{"formula": "Ge solute atom at the Σ9 (221) symmetric tilt grain boundary about the [1-10] axis in body-centred cubic Mo", "case": "most stable interstitial site, solute coverage of 1 atom per 0.89 nm²", "xc": "r2SCAN", "remark": "this method missed its lab check", "segregation energy from a substitutional site in bulk Mo (negative if bound) [eV]": -0.87}
{"formula": "Bi at the Mo/TiN coincidence phase boundary, (110) plane of Mo against the Ti-terminated (111) plane of TiN", "case": "on the most loosely packed Mo site, 0.98 nm²/solute, 14:13 matched surface cells, rotated 0.8°, TiN strained by 0.2%/-2.7%", "xc": "r2SCAN", "remark": "not checked against measurements; an idealized interface, with no sites tried inside the TiN", "segregation energy from a substitutional site in bulk Mo (negative if bound) [eV]": -1.18}